Formula; Symmetry; System; Method; Remark; Result
rutile titania; No. 136; substitutional Tc on the Ti site, charge +3, atom: O with 1 Tc at 1.80 Å and 2 Ti at 2.14 Å, 1.8 Å from the defect; r2SCAN ΔSCF; such values missed their lab check; "O 1s core-level shift relative to the perfect crystal 0.76 eV; initial-state term of ΔEB(O 1s) (defective minus perfect crystal) 1.22 eV; final-state contribution to the O 1s core-level shift relative to the perfect crystal -0.46 eV"
SiO₂ on (1-100)-oriented GaN; -; "O atom (bonded to 1 Si at 1.60 Å and 1 Ga at 1.84 Å with an angle of 130°; 5.0 Å from the defect's centre; 0.9 Å into the amorphous SiO2 from the interface) at an N vacancy (charge +1; 3.4 Å into the GaN from the interface) in a stack"; PBEsol ΔSCF on HSE06 geometries; "atoms' shifts narrowly missed their lab check; one small model of the interface"; "EB(O 1s, with defect) − EB(O 1s, same atom without defect) 0.53 eV; ΔEB^initial(O 1s) vs. the same atom without the defect 0.66 eV; final-state term of ΔEB(O 1s) relative to the same atom in the defect-free model -0.13 eV"
α-cristobalite SiO₂(101) slab with single (Q3) silanols at a coverage of 4.9 nm⁻²; -; "O atom (in C4H10AlO3; bonded to H and O; donating an H bond to O) of the adsorbed product of the step O-AlEt2* + O3 → O-AlEt(CH2CH2-OOOH)* (earlier: AlEt3 monomer binds at O-H and loses Et as C2H6), adsorbed at an areal density of 0.61/nm²"; PBEsol ΔSCF on r2SCAN+rVV10 geometries; "not checked against measurements; the product may have lower forms; less sure, as electrons probably drifted into a level that the hole pulls down"; O 1s core-level shift with respect to O bound to another O in gaseous O₃ -2.91 eV
a-Ga-Zn-O (cation ratio Ga:Zn = 1:1); -; O atom (neighbours Ga at 1.80 Å (which has 4 O), Ga at 1.84 Å (4 O), Zn at 1.96 Å (4 O)), undefected host, quenched structure no. 5; r2SCAN ΔSCF; "not checked against measurements; a learned potential made the glass"; O 1s XPS binding energy shift vs. the mean over O atoms in the defect-free film -0.09 eV
a-In–Ga–Zn–O with cation ratio In:Ga:Zn = 3:1:1; -; "O atom (neighbours Zn at 2.18 Å (which has 5 O), In at 2.18 Å (5 O), In at 2.19 Å (6 O), In at 2.41 Å (5 O); 3.36 Å from the defect) at an O vacancy with one H 2.8 Å away (charge -1; as H on metal; the missing O was bonded to 3 In and 1 Ga; the metals nearest to the vacant site are Ga at 1.4 Å, In at 2.0 Å, In at 2.5 Å, In at 3.6 Å and Ga at 3.9 Å)"; LAK ΔSCF on r2SCAN geometries; "not checked against measurements; a learned potential made the glass; metals trap two of the electrons, and in HSE06 such forms are almost never as stable as charge +1; without the cell's charged background, about 0.2 eV higher per unit of positive charge"; O 1s XPS binding energy shift vs. the mean over O atoms in the defect-free film -0.33 eV
hexagonal lanthanum(III) oxide; -; substitutional Si on the La site neighboring an interstitial H atom, charge +2, atom: O with 1 H at 0.98 Å and 5 La at 2.61 to 2.82 Å, 1.0 Å from the defect; r2SCAN ΔSCF; such values missed their lab check; "O 1s core-level shift relative to the same site in the perfect crystal 2.70 eV; O 1s core-level binding energy shift relative to the average over O sites in the perfect crystal 2.44 eV; initial-state contribution to the O 1s core-level shift relative to the same site in the perfect crystal 1.61 eV; final-state contribution to the O 1s core-level shift relative to the same site in the perfect crystal 1.09 eV"
bilayer of a-Al₂O₃ on top of a-InGaZnO₄; -; "added O atom (bonded to 1 Ga at 1.88 Å and 2 In at 2.15 to 2.16 Å; 6.4 Å into the amorphous InGaZnO4 from the interface) at interstitial O (charge -2; 6.4 Å into the amorphous InGaZnO4 from the interface) in a stack"; r2SCAN ΔSCF on HSE06 geometries; "atoms' shifts narrowly missed their lab check; one small model of the interface; includes a wider rearrangement of the stack"; O 1s CLS vs. mean BE inside defect-free a-InGaZnO₄ -1.30 eV
amorphous In-Ga-Zn oxide (In:Ga:Zn = 3:1:2); -; "O atom (of a hydroxyl; neighbours Ga at 1.90 Å (which has 4 O), Zn at 2.20 Å (4 O), In at 2.34 Å (6 O); H at 0.979 Å; 0.98 Å from the defect) at two interstitial H from a split H2 (charge 0; as one H on metal and a hydroxyl; the metals nearest to either H are Zn at 1.6 Å, Zn at 1.9 Å, Ga at 2.3 Å, Zn at 2.5 Å and In at 2.7 Å)"; LAK ΔSCF on r2SCAN geometries; "a learned potential made the glass; includes a lasting rearrangement of the glass"; O 1s XPS binding energy shift vs. the mean over O atoms in the defect-free film 2.59 eV
beta-gallia; -; substitutional Al on the Ga site neighboring substitutional Al on the Ga site, charge 0, on the Ga site with 6 O at 1.94 to 2.08 Å, atom: O with 2 Ga at 1.87 to 2.09 Å and 2 Al at 1.95 to 2.01 Å, 2.0 Å from the defect; HSE06 ΔSCF on r2SCAN geometries; such values missed their lab check; "O 1s core-level shift relative to the same site in the perfect crystal 0.07 eV; O 1s core-level binding energy shift relative to the average over O sites in the perfect crystal 0.18 eV"
bilayer of a-HfO₂ on top of a-In₃GaZn₂O₈; -; "O atom (bonded to 2 Hf at 2.00 to 2.06 Å and 1 Zn at 2.01 Å; 1.0 Å from the defect's centre; 0.9 Å into the amorphous HfO2 from the interface) at an O vacancy (charge +2; 0.1 Å into the amorphous HfO2 from the interface) in a stack"; PBEsol ΔSCF on HSE06 geometries; "atoms' shifts narrowly missed their lab check; one small model of the interface; includes a wider rearrangement of the stack; atoms move off their sites"; "O 1s CLS vs. mean BE inside defect-free a-HfO₂ 0.81 eV; ΔE_init(O 1s) relative to the mean binding energy inside defect-free a-HfO₂ 0.84 eV; core-hole relaxation contribution to the O 1s chemical shift vs. the defect-free a-HfO₂ interior average -0.03 eV"
hydroxylated m-HfO₂(-111) with terminal and bridging OH coverages of 2.3 and 2.3 nm⁻²; -; "O atom (in C8H10O2Ru; bonded to C, and to Hf of the surface) of the adsorbed product of the step Ru(dmbd)(CO)3 → Ru(dmbd)(CO)2* + CO (dmbd = 2,3-dimethylbutadiene), adsorbed at an areal density of 0.76/nm²"; HSE06 ΔSCF on r2SCAN+rVV10 geometries; "not checked against measurements; the product may have lower forms"; core-level O 1s binding-energy shift (relative to O bonded to C in gaseous Ru(dmbd)(CO)3) -1.22 eV
a-In–Ga–Zn–O with cation ratio In:Ga:Zn = 5:1:6; -; O atom (neighbours In at 2.02 Å (which has 5 O), In at 2.08 Å (5 O), In at 2.17 Å (6 O), In at 2.58 Å (6 O)), undefected host, quenched structure no. 6; r2SCAN ΔSCF; "not checked against measurements; a learned potential made the glass"; O 1s XPS binding energy shift vs. the mean over O atoms in the defect-free film -0.17 eV